Q: What does transition-state theory on rev-vdW-DF2//r2SCAN+rVV10 give for (2,4-dimethylpentadienyl)(ethylcyclopentadienyl)ruthenium adsorbed on a full inhibitor layer of butylphosphonic acid (bound by BuPO3H2 + OH* → PC4H10O3* + H2O; 0.7 per nm²) on methylated a-SiO2 slab modeling SiOCH, bearing 2.8 Si-CH3 groups and 1.4 OH groups per nm² (in-plane cell area 1.45 nm², pressure of the gas 10 Pa) (remark: not checked against measurements; one patch of a glass that a learned potential made; the slab may have a lower form; with estimated vibrations)?
A: The log10 of the equilibrium site occupancy (fraction of sites) by the intact molecule at 250 °C, neglecting reactions is -8.4.